| Formula | Method | Polycrystalline P-wave velocity [km/s] | Transverse sound velocity vt of the polycrystalline aggregate [km/s] | ΘD (elastic) [K] |
|---|---|---|---|---|
| AuCu3-type Ga₃Sc | SevenNet-l3i5 (machine-learned potential) | 3.926 | 1.791 | 231.4 |